Calculated properties

- PbMg$_{2}$As$_{2}$O$_{8}$ (space group R$\bar{3}$, rhombohedral): HSE06 formation energy -1.85 eV per atom
- Hf$_{6}$Ga$_{2}$Ge (space group P4/mmm, tetragonal): r2SCAN formation energy 0.09 eV per atom